crystal & theory & remark & result \\
\hline
reaction SnF$_{4}$(NH$_{3}$)(g) + e⁻ → SnF$_{3}$(NH$_{3}$)⁻(g, weakly bound fragment complex) + F(g) & CCSD(T)//ωB97X-D3(BJ) & not checked against measurements & 0 K thermochemical limit for the reaction 1.32 eV \\
carbon-depositing step CCF* → CF* + C* on the (100) face of iridium & rev-vdW-DF2 & - & r‡(C–C), breaking bond 1.92 Å; magnitude of the imaginary frequency at the transition state in the rigid-slab approximation 370 cm^-1; Q$_{ads}$^TS (Bader, net) -0.67 e; zero-point energy correction to the forward activation energy -0.06 eV \\